{"compound": "orthorhombic Ca2CdAsBi(010)", "space_group": "Cmc21, orthorhombic", "system": "slab thickness = 8.1 Å", "method": "HSE06", "surface energy [J/m²]": 0.7}
{"compound": "trigonal ordered SnS1.5Te0.5", "space_group": "P3m1, trigonal", "system": "Se_S center (site 3 of 6), substitution level 1/18", "method": "HSE06+D3(BJ)", "substitution energy [eV]": 0.2}
{"compound": "bcc vanadium", "method": "PBEsol", "density of states within about 0.4 eV of the Fermi level [states/eV per atom]": 1.597}
{"compound": "Y3Cu4Zn2", "space_group": "C2/m", "system": "(110) surface, 11.6 Å film", "method": "HISS", "remark": "doubtful: it includes the strain energy of another functional's geometry", "surface energy [J/m²]": 1.3}